{"formula": "L12 Pt3V", "xc": "r²SCAN", "mass density [g/cm3]": 17.83, "energy relative to the most stable decomposition products [meV/atom]": -22, "crystal binding energy relative to isolated atoms [eV per atom]": 5.95, "electronic density of states at the Fermi level N(E_F) [per eV per atom]": 0.95}